GGA-PBEsol run on PtSi (space group Fm-3m) finished: density = 11.89 g/cm^3, average nearest-neighbour interatomic distance = 2.498 angstrom, lattice parameter a = 4.996 angstrom, smallest separation between any platinum atom and another atom = 2.498 angstrom; vs expt.: PtSi (MnP type, Pnma): density = 12.394 g/cm³ (X-ray density)